When ethanol adsorbed on amorphous MoO₃ with 4.1 OH/nm² (model of the native oxide on Mo) (1.46 nm² cell) is calculated with transition-state theory on optB88-vdW//r2SCAN+rVV10 (remark: not checked against measurements; one patch of a glass that a learned potential made), the Arrhenius activation energy of molecular desorption (250 °C) is 1.09 eV, the log10 of the rate constant of molecular desorption in s⁻¹ (150 °C) is 4.0, the log10 of the rate constant of molecular desorption in s⁻¹ (250 °C) is 6.5, the log10 of the rate constant of molecular desorption in s⁻¹ (350 °C) is 8.2 and the log10 of the rate constant of molecular desorption in s⁻¹ (450 °C) is 9.4. When HfCl4 adsorbed on a full inhibitor layer of bis(dimethylamino)dimethylsilane (bound by SiMe2(NMe2)2 + H* → SiC4H12N* + C2H7N; 1.7 per nm²) on a-HfO₂ (6.7 OH/nm²) (1.19 nm² cell) is calculated with transition-state theory on r2SCAN+rVV10 (remark: not checked against measurements; one patch of a glass that a learned potential made; with estimated vibrations), the Arrhenius activation energy of molecular desorption (250 °C) is 2.21 eV, the log10 of the prefactor of molecular desorption in s⁻¹ (250 °C) is 18.5, the log10 of the rate constant of molecular desorption in s⁻¹ (150 °C) is -7.8, the log10 of the rate constant of molecular desorption in s⁻¹ (250 °C) is -2.8 and the log10 of the rate constant of molecular desorption in s⁻¹ (350 °C) is 0.6. We ran transition-state theory on ωB97M-V//r2SCAN+rVV10 on bis(ethylcyclopentadienyl)ruthenium adsorbed on a full inhibitor layer of bis(dimethylamino)dimethylsilane (bound by SiMe2(NMe2)2 + H* → SiC4H12N* + C2H7N; 2.1 per nm²), less one molecule per cell, on a-SiO₂ (4.1 OH/nm²) (1.45 nm² cell) (remark: not checked against measurements; one patch of a glass that a learned potential made; the reference layer relaxed to a lower form; the slab has a lower form; with estimated vibrations) and found that its Arrhenius activation energy of molecular desorption (250 °C) is 1.00 eV, its log10 of the rate constant of molecular desorption in s⁻¹ (150 °C) is 6.3, its log10 of the rate constant of molecular desorption in s⁻¹ (250 °C) is 8.6 and its log10 of the rate constant of molecular desorption in s⁻¹ (350 °C) is 10.1. We ran transition-state theory on optB88-vdW//r2SCAN+rVV10 on MoOF4 adsorbed on a full inhibitor layer of aniline (bound by aniline → C6H6N* + ½ H2; 2.6 per nm²) on clean Mo(110) surface (1.54 nm² cell) (remark: not checked against measurements; each molecule is taken to wait as the bound ion; its electronic state is in doubt; the adsorbed precursor is ionized, so this holds only at about one per cell; with estimated vibrations) and found that its Arrhenius activation energy of molecular desorption (400 °C) is 1.54 eV, its log10 of the rate constant of molecular desorption in s⁻¹ (250 °C) is 1.1, its log10 of the rate constant of molecular desorption in s⁻¹ (400 °C) is 4.4 and its log10 of the rate constant of molecular desorption in s⁻¹ (550 °C) is 6.5.